First-principles data

Task: estimate the DFT-PBEsol result for Cd2OSe (I-42d).
Answer: C44 25.92 GPa, ν_VRH 0.407, polycrystalline longitudinal sound velocity 3.893 km/s, transverse acoustic velocity vT in polycrystalline form 1.542 km/s and ΘD (elastic) 187.5 K

Q: What does DFT (r2SCAN) give for CsRbTe (P4/nmm)?
A: The C44 is 4.19 GPa, the ν_VRH is 0.326, the polycrystalline longitudinal sound velocity is 2.277 km/s, the transverse acoustic velocity vT in polycrystalline form is 1.156 km/s and the ΘD (elastic) is 100.8 K.

Task: estimate the MACE-MPA-0 (machine-learned potential) result for Mo₂Ta₅ (I4/mmm).
Answer: C44 42.32 GPa, ν_VRH 0.386, polycrystalline longitudinal sound velocity 4.574 km/s, transverse acoustic velocity vT in polycrystalline form 1.974 km/s and ΘD (elastic) 255.9 K

Q: What does PET-OMAD-S (machine-learned potential) give for Ir₅TiSc₄ (P4/mmm)?
A: The C44 is 88.89 GPa, the ν_VRH is 0.336, the polycrystalline longitudinal sound velocity is 4.552 km/s, the transverse acoustic velocity vT in polycrystalline form is 2.263 km/s and the ΘD (elastic) is 300.4 K.